When an Al atom (in AlCl; bonded to Cl, and to 3 O of the surface) of the adsorbed product of the step O-H* + O-AlCl2* → (O)2AlCl* + HCl (earlier: AlCl3 monomer binds at O-H and loses Cl as HCl) on α-cristobalite SiO2(101) with 4.9 Q³ silanols/nm² (adsorbate coverage of 0.61 per nm²) is calculated with r2SCAN+rVV10 (remark: the product may have lower forms), the interatomic distance between bonded Al and Cl atoms is 2.11 Å, the minimum Al–O bond distance to the substrate is 1.73 Å, the maximum Al–O bond distance to the substrate is 1.93 Å and the z coordinate relative to the highest non-hydrogen atom of the slab without adsorbate is 0.2 Å.

When an F atom (bonded to 2 Hf of the surface) of reacted XeF2 (split into Xe (with no bond to the surface) and 2 × F (on Hf)) on hydroxylated (001) surface of monoclinic HfO2 with 7.6 bridging OH groups per nm² (adsorbate coverage of 0.95 per nm²) is calculated with HSE06 ΔSCF on r2SCAN+rVV10 geometries (remark: its lab check passed, but had no case like this; other products may be lower), the F 1s core-level binding energy (CLBE, from the surface's pre-adsorption vacuum level, aligned to one measured peak) is 690.42 eV.